{"compound": "zinc-blende GaP", "space_group": "F-43m", "system": "Au migration by the interstitial mechanism, path: the lowest for long-range travel, charge +1", "method": "r²SCAN", "remark": "a rival form or path lies close; not checked against measurements", "activation energy for migration under hydrostatic strain, volume change -1.5% [eV]": 0.504, "activation energy for migration under hydrostatic strain, volume change +1.5% [eV]": 0.515, "lowest migration barrier over all orientations under -2% biaxial strain in the (001) plane [eV]": 0.530, "lowest migration barrier over all orientations under +2% biaxial strain in the (001) plane [eV]": 0.526, "Em under [110] uniaxial stress at -1% strain (most favourable orientation) [eV]": 0.493, "Em under [110] uniaxial stress at +1% strain (most favourable orientation) [eV]": 0.492}